DFT results

Sc₃Si₂ (space group P4/mbm), nickel-for-silicon substitution (Ni_Si), 1 of 12 replaced
functional: r2SCAN+rVV10
energy of substitution: 1.10 eV

ZrPd7As2 (space group Fmmm), Au substituting for Pd (12-fold site), 1 in 21
functional: PET-OMat-S (machine-learned potential)
energy of substitution: 0.66 eV

Cd₂ZnSeTe₂ (space group P3m1), iodine-for-tellurium substitution (I_Te) (site 3 of 4), 1 of 16 replaced
functional: vdW-DF
remark: doubtful: it includes the strain energy of another functional's geometry
energy of substitution: -0.07 eV

cubic perovskite CsSrF₃, oxygen-for-fluorine substitution (O_F), 1 of 21 replaced
functional: SevenNet-0 (machine-learned potential)
energy of substitution: 4.18 eV

Y₂RuCo (space group P4/mmm), manganese-for-cobalt substitution (Mn_Co), 1 of 8 replaced
functional: DFT (PBEsol)
energy of substitution: 0.58 eV

Sr₂Pt₄GaAl₃ (space group C222), barium-for-strontium substitution (Ba_Sr), 1 of 6 replaced
functional: vdW-DF-C09
remark: doubtful: it includes the strain energy of another functional's geometry
energy of substitution: 0.40 eV

ScZrP₂ (space group P4/mmm), arsenic-for-phosphorus substitution (As_P) (next to 2 Sc and 4 Zr), 1 of 16 replaced
functional: r2SCAN+SOC
energy of substitution: 0.39 eV

BaSn₂F₅I (space group Pmma), sulfur-for-fluorine substitution (S_F) (site 3 of 3), 1 of 20 replaced
functional: GAM
remark: doubtful: it includes the strain energy of another functional's geometry
energy of substitution: 5.07 eV

Rh₃P₂ (space group C222), bismuth-for-phosphorus substitution (Bi_P), 1 of 12 replaced
functional: DFT (r2SCAN)
energy of substitution: 1.72 eV

Sc₂GeSe₄ (space group I4₁/amd), indium-for-germanium substitution (In_Ge), 1 of 4 replaced
functional: DFT (PBEsol)
energy of substitution: -0.54 eV

MgAg₂GeS₄ (space group I-4), phosphorus-for-sulfur substitution (P_S), 1 of 16 replaced
functional: hybrid DFT (HSE06)
energy of substitution: 2.07 eV

Ti₃Co₂Pd₂As₄ (space group Pm), platinum-for-palladium substitution (Pt_Pd) (10-fold site), 1 of 6 replaced
functional: DFT (PBEsol)
energy of substitution: 0.08 eV

MgLa2N2 (space group I4/mmm), Fe substituting for Mg, 1 in 5
functional: PET-OMat-S (machine-learned potential)
energy of substitution: 0.45 eV

Rb₃RhH₆ (space group Fm-3m), cesium-for-rubidium substitution (Cs_Rb) (6-fold site), 1 of 12 replaced
functional: DFT-LDA
remark: doubtful: it includes the strain energy of another functional's geometry
energy of substitution: 0.18 eV

Sr₃Fe₂GaO₉ (space group P-3m1), zinc-for-iron substitution (Zn_Fe), 1 of 6 replaced
functional: r2SCAN+rVV10
energy of substitution: 2.22 eV

Y₆NiSn₂ (space group P-62m), lead-for-tin substitution (Pb_Sn), 1 of 6 replaced
functional: DFT-LDA
remark: doubtful: it includes the strain energy of another functional's geometry
energy of substitution: 0.40 eV

wadsleyite (Mg₂SiO₄), gallium-for-silicon substitution (Ga_Si), 1 of 4 replaced
functional: MACE-MPA-0 (machine-learned potential)
energy of substitution: 3.55 eV

UNi₂Ge₂ (space group I4/mmm), niobium-for-uranium substitution (Nb_U), 1 of 6 replaced
functional: SevenNet-0 (machine-learned potential)
energy of substitution: 0.77 eV

Cu₉Al₂Ge (space group P4/mmm), antimony-for-germanium substitution (Sb_Ge), 1 of 4 replaced
functional: DFT-LDA
remark: doubtful: it includes the strain energy of another functional's geometry
energy of substitution: 0.67 eV

HfSnS₄ (space group C2/m), titanium-for-tin substitution (Ti_Sn), 1 of 6 replaced
functional: PET-OMat-S+D3(BJ) (machine-learned potential)
energy of substitution: -2.53 eV

β-GaS (space group P6₃/mmc), aluminum-for-sulfur substitution (Al_S), 1 of 16 replaced
functional: BEEF-vdW
remark: doubtful: it includes the strain energy of another functional's geometry
energy of substitution: 3.96 eV

stannite Cu₂ZnSnS₄, rhodium-for-zinc substitution (Rh_Zn), 1 of 4 replaced
functional: TM
remark: doubtful: it includes the strain energy of another functional's geometry
energy of substitution: 2.14 eV

Nb₆IrNi (space group Pm-3), gold-for-iridium substitution (Au_Ir), 1 of 4 replaced
functional: DFT (r2SCAN)
energy of substitution: 1.58 eV

SrMg2Pd (space group Cmcm), La substituting for Sr, 1 in 8
functional: DFT (PBEsol)
energy of substitution: -0.18 eV